Simulation summary

| Formula | Space group | Functional | DOS within ~0.4 eV of E_F [states/eV per atom] |
|---|---|---|---|
| Pd6Ge2S | No. 189 | DFT (LDA) | 0.366 |